DFT results

1. YGaO (space group Cmcm): r²SCAN+rVV10 magnetic moment per atom 0.00 Bohr magnetons per atom
2. CaRuN (space group P42/mmc): r²SCAN (remark: the magnetic order is undecided) magnetic moment per atom 0.04 Bohr magnetons per atom
3. Ra2TiSnO6 (space group P63mc): r²SCAN magnetic moment per atom 0.00 Bohr magnetons per atom
4. Ga2BAs3O12 (space group #5): HSE06 magnetic moment per atom 0.00 Bohr magnetons per atom
5. AlHS2 (space group #31): r²SCAN magnetic moment per atom 0.00 Bohr magnetons per atom
6. Sn2BaP2 (space group #166): r²SCAN magnetic moment per atom 0.00 Bohr magnetons per atom
7. ScCsF4 (space group #123): r²SCAN magnetic moment per atom 0.00 Bohr magnetons per atom
8. SrHg3 (space group P4/mbm): r²SCAN+rVV10 magnetic moment per atom 0.00 Bohr magnetons per atom